Simulation summary

Crystal, Space group, experimental value, Theory, Remark, Average electron effective mass [mₑ]
tetragonal Hf2SnSiO8, "I-4m2, tetragonal", -, SCAN, -, 0.55
trigonal gallium aluminum indium nitride Ga3AlIn2N6, "P31m, trigonal", -, r²SCAN, -, 0.16
ε-indium monoselenide, -, InSe (phase not stated): electron mass = 0.143 m_e, PBE+D3(BJ), doubtful: the gap is so narrow that the bands may be inverted, 0.06
monoclinic NaLiSi4N6, "Cm, monoclinic", -, r2SCAN+D3(BJ), -, 0.49